DFT results

ordered TiTa0.5Nb0.5Ru2 (P4/mmm) by PBEsol -> density of electronic states g(E) within roughly 0.2 eV on either side of the Fermi level 0.723 states/eV per atom
In6PAs5 (Pm) by LAK (remark: doubtful: it includes the strain energy of another functional's geometry) -> formation energy per atom -0.44 eV/atom
L12 Fe3Ni (Pm-3m), -1.2% (111) biaxial strain by PET-OMat-S (machine-learned potential) -> elastic strain energy 3.750 meV per atom, mean in-plane stress (negative in compression) -5.222 GPa
Li7TaO6 (R3), uniaxial [0001] strain of +1.5% by PET-MAD-S 1.6 (machine-learned potential) -> cell volume per atom 9.2 A^3/atom
ZrMoSiGe (Pmmm), at 12 GPa by r2SCAN -> calculated VBM–CBM gap 0.00 eV
CaZrMn2Co2 (Imm2), +2% (001) biaxial strain by PBEsol -> density of electronic states g(E) within roughly 0.2 eV on either side of the Fermi level 1.003 states/eV per atom, spin polarization P close to the Fermi level -10.74 %, largest atomic spin magnetic moment 2.190 μ_B, elastic strain energy 4.724 meV per atom, mean in-plane stress (negative in compression) 2.671 GPa
MoO2 (P42/mnm), on the lattice of PbO2 by MACE-MPA-0 (machine-learned potential) -> lowest ω_opt(Γ) (< 0 if imaginary) -205.8 cm-1
EuZnAlP2 (P21/m), +0.75% uniaxial strain along [010] by PBE -> total magnetic moment per atom 1.40 μ_B/atom
SbB2N3 (P6_3/mcm) by rev-vdW-DF2 (remark: without LO-TO splitting) -> top zone-centre optical mode 1150 cm-1
ordered Mg0.5Zn0.5O (P3m1), +3% biaxial (0001) strain at constant perpendicular cell length by vdW-DF-C09 -> elastic strain energy 19.75 meV per atom, mean in-plane stress (negative in compression) 8.213 GPa
CuInIr4O8 (F-43m), uniaxial [110] strain of -1.2% by PBE -> theoretical density 10.16 g/cm^3, average distance from each atom to its closest neighbor 2.097 Å, shortest Ir–X distance (X in the first shell) 2.078 Å, longest Ir–neighbour distance in the first coordination sphere 2.095 Å, mean transverse strain ε_trans 0.474 %
ordered In0.75Ga0.25Sb (Pmm2) by PBEsol -> VRH shear modulus G 21.63 GPa, polycrystalline Young's modulus (Hill) 55.86 GPa, νH 0.291, HV (empirical estimate) 3.267 GPa, longitudinal acoustic velocity (polycrystalline average) 3.602 km/s, shear sound speed (polycrystalline) 1.956 km/s